DFT results

crystal; symmetry; system; functional; remark; formation enthalpy [eV]
Hf2Se3Te; P3m1; neutral Se monovacancy (site 2 of 3), 24-atom host supercell, chemical potentials taken from the elemental phases; LDA; doubtful: it includes the strain energy of another functional's geometry; 4.20